DFT results

| formula | space group | theory | shear modulus [GPa] | Young's modulus [GPa] |
|---|---|---|---|---|
| Zr4Ga3Ge | Pmm2 | r2SCAN meta-GGA | 80 | 199 |
| orthorhombic In₂Pt₂Sc | Pmmn | r2SCAN+rVV10 | 38 | 105 |
| orthorhombic Bi₆Cr₂O₁₅ | Ccc2 | r2SCAN+rVV10 | 19 | 50 |
| monoclinic O₅Sc₆ | C2/m | r2SCAN meta-GGA | 84 | 216 |
| KYRuH6 | F-43m | r2SCAN meta-GGA | 33 | 84 |
| triclinic Ba₈Cr₇F₄₀Lu | P1 | r2SCAN+U | 22 | 56 |
| tetragonal In₃Mg₆Pd | P4/mmm | r2SCAN+rVV10 | 22 | 58 |
| cubic Ge₃Y₄ | I4̄3d | GGA-PBEsol | 46 | 114 |
| tetragonal BaMg₄Pd₂ | P4₂/mnm | r2SCAN meta-GGA | 24 | 62 |
| monoclinic As₂₄AuCo₂₃Rh₂₄ | Pm | r2SCAN meta-GGA | 56 | 154 |
| rhombohedral ordered HgTe₀.₈Se₀.₂ | R3m | r2SCAN meta-GGA | 13 | 36 |
| hexagonal Be₃Nb₂Pd | P6₃/mmc | r2SCAN meta-GGA | 92 | 234 |